Computed values

Calculations on a (101)-oriented tetragonal Hf$_5$RhSb$_2$ surface [I4/mcm, no. 140] (12.2 Å thick film) with r²SCAN+D3(BJ) (remark: doubtful: it includes the strain energy of another functional's geometry) yield a surface energy of 1.89 J/m2.
Calculations on a (100)-oriented tetragonal CoCu$_3$Ti$_4$ surface [I4mm, no. 107] (8.6 Å thick film) with PET-OMat-S (machine-learned potential) yield a surface energy of 1.73 J/m2.
With r2SCAN, we obtain for the (010) surface of Na2CuF4 [P21/c] (4.6 Å film) a surface energy of 0.42 J/m2.
With PET-OMat-S (machine-learned potential), we obtain for a (110)-oriented tetragonal AuPtW surface [P4/nmm, no. 129] (9.8 Å thick film) a surface energy of 2.11 J/m2.
With r²SCAN+SOC, we obtain for a (010)-oriented orthorhombic K$_2$PdS$_2$ surface [Cmc2$_1$, no. 36] (22.9 Å thick film) (remark: doubtful: it includes the strain energy of another functional's geometry) a surface energy of 0.59 J/m2.
With HSE06, we obtain for a (10-10)-oriented trigonal Mg$_6$PdRh$_2$ surface [P-3m1, no. 164] (7.8 Å thick film) (remark: doubtful: it includes the strain energy of another functional's geometry) a surface energy of 1.35 J/m2.
Calculations on a (101)-oriented tetragonal Ba$_2$La$_4$O$_2$Sb$_3$ surface [I4/mmm, no. 139] (4.8 Å thick film) with r2SCAN yield a surface energy of 0.68 J/m2.
Calculations on a (100)-oriented tetragonal Ba$_2$PSb$_2$Sc$_2$ surface [I4/mmm, no. 139] (12.3 Å thick film) with MACE-MPA-0 (machine-learned potential) yield a surface energy of 0.63 J/m2.
Calculations on a (010)-oriented monoclinic Ag$_2$InSSe$_2$ surface [Cc, no. 9] (12.5 Å thick film) with PET-OMat-S (machine-learned potential) yield a surface energy of 0.30 J/m2.
With WC, we obtain for a (110)-oriented monoclinic AgS$_2$Y surface [C2/m, no. 12] (11.5 Å thick film) (remark: doubtful: it includes the strain energy of another functional's geometry) a surface energy of 0.63 J/m2.
Calculations on the (11-20) surface of LiSnBr3 [R3c] (14.4 Å film) with PET-OMAD-S (machine-learned potential) yield a surface energy of 0.18 J/m2.
With vdW-DF, we obtain for a (11-20)-oriented corundum-type O$_3$V$_2$ surface [R-3c, no. 167] (9.5 Å thick film) (remark: doubtful: it includes the strain energy of another functional's geometry) a surface energy of 1.39 J/m2.
Calculations on a (001)-oriented orthorhombic Nb$_5$PtRu$_6$ surface [Immm, no. 71] (19.0 Å thick film) with HISS (remark: doubtful: it includes the strain energy of another functional's geometry) yield a surface energy of 3.02 J/m2.
With LDA, we obtain for a (110)-oriented NaCl-type PuTe surface (8.7 Å thick film) (remark: doubtful: it includes the strain energy of another functional's geometry) a surface energy of 1.06 J/m2.
Calculations on a (110)-oriented tetragonal Mo$_5$Nb$_4$Ti surface [P4/mmm, no. 123] (4.5 Å thick film) with PET-OMAD-S (machine-learned potential) yield a surface energy of 2.52 J/m2.
With PBEsol, we obtain for the (11-20) surface of LiAuH2 [R-3m] (7.8 Å film) a surface energy of 0.44 J/m2.
With HSE06, we obtain for a (001)-oriented monoclinic Fe$_4$Pd$_2$Pt$_3$ surface [C2/m, no. 12] (7.7 Å thick film) (remark: doubtful: it includes the strain energy of another functional's geometry) a surface energy of 1.90 J/m2.
With PBEsol, we obtain for a (010)-oriented orthorhombic CoZr$_4$ surface [Ibam, no. 72] (12.6 Å thick film) a surface energy of 1.58 J/m2.
Calculations on a (11-20)-oriented rhombohedral BaPtSrZn surface [R3m, no. 160] (4.4 Å thick film) with r²SCAN+SOC (remark: doubtful: it includes the strain energy of another functional's geometry) yield a surface energy of 0.52 J/m2.
With PBEsol, we obtain for a (101)-oriented tetragonal Mo$_4$PtTa$_5$ surface [P4/mmm, no. 123] (6.3 Å thick film) a surface energy of 3.33 J/m2.
With PBEsol, we obtain for a (100)-oriented orthorhombic CuGdO$_3$ surface [Pnma, no. 62] (12.5 Å thick film) a surface energy of 1.03 J/m2.
With PBEsol+U, we obtain for a (001)-oriented monoclinic O$_6$SrV$_2$ surface [C2/c, no. 15] (8.4 Å thick film) (remark: doubtful: it includes the strain energy of another functional's geometry) a surface energy of 0.54 J/m2.
Calculations on a (11-20)-oriented trigonal C$_2$Ge$_2$Si$_3$Sn surface [P3m1, no. 156] (5.4 Å thick film) with MACE-MPA-0 (machine-learned potential) yield a surface energy of 0.73 J/m2.
With PBEsol, we obtain for a (100)-oriented tetragonal PtRhScSn surface [I-4m2, no. 119] (4.2 Å thick film) a surface energy of 1.47 J/m2.